Calculated properties

| formula | symmetry | system | theory | result |
|---|---|---|---|---|
| HfIrGa | F4̄3m | in the HfIrSn lattice | r²SCAN | density of electronic states g(E) within roughly 0.2 eV on either side of the Fermi level 1.576 states/eV per atom; mean Fermi velocity ⟨v_F⟩ 2.240 10⁵ m/s |
| TaMoAuPt | Pmmm | in the TaMoRhPt lattice | HSE06 | density of electronic states g(E) within roughly 0.2 eV on either side of the Fermi level 0.743 states/eV per atom; mean Fermi velocity ⟨v_F⟩ 4.104 10⁵ m/s |
| TiTaNbMo₃ | Cmm2 | - | rev-vdW-DF2 | density of electronic states g(E) within roughly 0.2 eV on either side of the Fermi level 0.948 states/eV per atom |
| HfZr₃Pd₂ | P4mm | under 4 GPa pressure | r²SCAN | density of electronic states g(E) within roughly 0.2 eV on either side of the Fermi level 0.625 states/eV per atom |